At the level of a mean-field microkinetic model on optB88-vdW//rev-vdW-DF2 (worse than guessing on published processes), thermal ALD of Ti5Si3 on Si/Ti-terminated Ti5Si3(0001) from Ti(N(CH3)2)2Cl2, then Si2H6 (doses: 10 Pa for 2 s then 100 Pa for 10 s, with 5 s purges) (remark: this model missed its lab check; growth from the precursor alone may be false; the model has no sink for the precursor's carbon, so any that stays limits growth; no growth of Ti5Si3, with solid TiC favoured; that may be false, as this functional puts deposition too far uphill) shows a net growth per cycle of silicon at a deposition temperature of 100 °C of 0.00 atoms/nm² and a net growth per cycle of titanium at a deposition temperature of 100 °C of 0.00 atoms/nm².
According to HISS, As-vacancy defect near the interface between HfO2 and GaAs(110) (GaAs side of interface 1 (upper (110) face, against HfO2), 5.0 Å deep, coordinated by 4 Ga) (remark: one site in one model; the defect moves or rebonds away from this site; the same calculation in HSE06 missed its lab check) has an effective electron correlation energy, U_eff, of the defect in charge state -1 of 0.27 eV and an effective electron correlation energy, U_eff, of the defect in charge state -2 of -0.54 eV.